We ran one-shot HSE06 on r2SCAN+rVV10 orbitals and geometries on an antipolar o-ZrO<sub>2</sub> (001) film (Pbca, freestanding, 4 cation layers thick) (indexed with a = 10.1 Å, b = 5.3 Å, c = 5.1 Å, no adsorbates) (remark: not checked against measurements) and found that its bulk energy of the parent phase with respect to monoclinic P21/c bulk is 54.5 meV per cation.
When a defect pair of interstitial C and substitutional As in c-Si (charge 0, spin 1/2, about Cs symmetry, nucleus: Si with 1 C at 1.85 Å and 3 Si at 2.35 to 2.44 Å, 1.85 Å from the atom with the most spin) is calculated with HSE06 hybrid DFT (remark: sensitive to the k-mesh; the isotropic part lacks core polarization), the isotropic hyperfine constant a(²⁹Si) is 33.7 MHz and the ²⁹Si dipolar hyperfine coupling T (A∥ = a<sub>iso</sub> + 2T) is -0.86 MHz.